Simulation summary

Formula & Space group & Case & Theory & Result \\
\hline
Co₄Pd & P-3m1, No. 164 & - & MEAM (force field) & lowest optical phonon at the zone centre (negative if imaginary) 47.77 cm⁻¹ \\
UAsTe & P4/nmm & (100) surface, 4.1 Å film & DFT-LDA & work function 5.07 eV \\